Simulation summary

a-InGaZnO4 (cooling rate 270 K/ps), In atom (neighbours O at 2.10, 2.11, 2.12, 2.12 and 2.29 Å; nearest metal Ga at 3.33 Å; 2.24 Å from the defect) at an O vacancy (charge +2; the missing O was bonded to 3 In and 1 Ga; nearest metals In at 2.0 Å, In at 2.2 Å, Ga at 2.8 Å, In at 2.8 Å and In at 3.5 Å)
functional: r²SCAN ΔSCF
remark: not checked against measurements; a learned potential made the glass; the structure isn't a minimum in HSE06; includes a lasting rearrangement of the glass; without the cell's charged background, about 0.2 eV higher per unit of positive charge
core-level In 3d binding-energy shift (relative to its element's mean in the defect-free film): 0.18 eV